Computed values

According to HSE06 hybrid DFT, chalcopyrite AgGaTe2 (under biaxial strain of +1.5% in the (001) plane) has a lattice strain Δd/d_0 of the (001) planes of -1.934 %.
At the r2SCAN meta-GGA level, Co2 Cu3 Mo3 (R32) (remark: doubtful: a missing or small moment may come from starting with too little spin, or none) shows a ΔE_f of 0.44 eV/atom.
At the DFT (PBEsol) level, Co3Si (Pmmn) shows a density of states within about 0.2 eV of the Fermi energy of 1.174 states/eV per atom, a spin polarization around the Fermi energy of -58.17 %, a maximum spin magnetic moment on a single atom of 1.119 μ_B and an energy difference ΔE with respect to the P63/mmc phase of -12.90 meV per atom.
At the DFT-LDA level, Y2CuZn4Ga3 (P-4m2) shows a density of states within about 0.2 eV of the Fermi energy of 0.330 states/eV per atom.